- Pb₃GeO₈ [R3̄, #148]: DFT-r2SCAN (remark: without LO-TO splitting) top zone-centre optical mode 649 cm⁻¹
- ordered Li₂S₀.₅Se₀.₅ [R3̄m, #166]: DFT-PBEsol density 2.360 g/cm^3, mean nearest-neighbor separation 2.477 angstrom, unit-cell parameter a 4.104 angstrom, lattice parameter c 20.09 angstrom, average Li-site bond length (first coordination sphere) 2.664 angstrom